{"formula": "Mo1 Se3 Te3 W2", "sg": "P3m1", "case": "3 GPa", "xc": "rev-vdW-DF2", "density of electronic states g(E) within roughly 0.2 eV on either side of the Fermi level [states/eV per atom]": 0.363}